First-principles data

Compound & System & Method & Remark & Result \\
\hline
H-transfer step from adsorbed SiHF2 to the Mo(321) surface, SiHF2* → SiF2* + H* & - & RPBE//rev-vdW-DF2 & - & activation barrier from the adsorbed reactant 0.15 eV \\
reaction Al(N(CH3)3)* → Al* + N(CH3)3* on Rh(111) precovered with 11.9 AlF per nm² & simulation cell of 1.01 nm² in the surface plane & optB88-vdW//rev-vdW-DF2 & the same calculation in rev-vdW-DF2 missed its lab check on clean surfaces' barriers; the layer rearranges into a higher form than its reference, and a lower one may exist; the search may have missed a lower arrangement of the layer; only an estimate, as no saddle converged & activation barrier from the adsorbed reactant 0.35 eV; reverse activation barrier from the separately adsorbed products 0.30 eV \\
H-transfer step from adsorbed CCH2OH to the Ir(111) surface, CCH2OH* → CCHOH* + H* & - & RPBE//rev-vdW-DF2 & - & activation barrier from the adsorbed reactant 0.65 eV \\
Ru(PF3)5* → Ru(PF3)4* + PF3* on Ru(0001) & - & optB88-vdW//rev-vdW-DF2 & the same calculation in rev-vdW-DF2 missed its lab check; the saddle is mainly another motion than the bond's breaking & activation barrier from the adsorbed reactant 0.40 eV; energy of the transition state relative to the gas-phase reactant -0.34 eV \\